formula  space group  method  remark  calculated in-gap extent of unoccupied surface states below the bulk CBM [eV]  calculated extension of filled surface states into the gap from the valence band edge [eV]  calculated part of the energy gap Eg taken up by surface states [eV]
YAsO4  Cmcm  a search for surface states (r²SCAN)  may differ on a face or cut of like energy  0.06  0.18  0.24
Cu₂HgSiTe₃S  #8  a search for surface states (r²SCAN+rVV10)  a learned potential puts a cut that couldn't be used 0.06 J/m² lower; a narrow gap among heavy atoms, without spin-orbit coupling  0.00  0.00  0.00